compound & symmetry & measured & functional & result \\
\hline
NaNbN2 & P21/c & - & r2SCAN meta-GGA & density 4.85 g/cm³; energy above competing phases -150 meV/atom; cohesive energy 5.27 eV/atom \\
KNaTl2Se4 & I422 & - & r²SCAN+rVV10 & density 6.03 g/cm³; energy above competing phases 17 meV/atom; cohesive energy 2.93 eV/atom \\
ThTe4 & P4/mcc & - & rev-vdW-DF2 & density 6.60 g/cm³; energy above competing phases 95 meV/atom; states at Fermi level 0.07 per eV per atom \\
orthorhombic bismuth oxysulphide (Bi$_{2}$O$_{2}$S) & #58 & - & r2SCAN meta-GGA & density 8.87 g/cm³; energy above competing phases -29 meV/atom; cohesive energy 3.68 eV/atom \\
hexagonal ReScSi & #189 & - & r2SCAN meta-GGA & density 9.09 g/cm³; energy above competing phases 55 meV/atom; cohesive energy 6.05 eV/atom; states at Fermi level 0.80 per eV per atom \\
orthorhombic InMg$_{2}$Sr$_{2}$ & #71 & - & DFT (PBEsol) & density 3.49 g/cm³; states at Fermi level 0.68 per eV per atom \\
cubic AsORh & #198 & - & r²SCAN+rVV10 & density 8.13 g/cm³; energy above competing phases -50 meV/atom; cohesive energy 4.88 eV/atom \\
Cs2NaGaI6 & I4/m & - & r²SCAN+rVV10 & density 4.60 g/cm³; cohesive energy 2.63 eV/atom \\
L12 Mn3Pt & Pm-3m & - & DFT (PBE) & density 11.59 g/cm³; energy above competing phases 35 meV/atom; cohesive energy 4.52 eV/atom; states at Fermi level 0.73 per eV per atom \\
monoclinic Be$_{2}$F$_{7}$K$_{3}$ & #5 & - & r²SCAN+rVV10 & density 2.58 g/cm³; energy above competing phases 21 meV/atom; cohesive energy 4.76 eV/atom \\
tetragonal GeTaTi$_{2}$ & #123 & - & r2SCAN meta-GGA & density 8.87 g/cm³; energy above competing phases 117 meV/atom; cohesive energy 5.69 eV/atom; states at Fermi level 0.78 per eV per atom \\
rhombohedral uranyl difluoride (UO$_{2}$F$_{2}$) & #166 & density 6.37 g/cm³ (computed from X-ray data) & r²SCAN+rVV10 & density 6.67 g/cm³; energy above competing phases -97 meV/atom; cohesive energy 6.16 eV/atom \\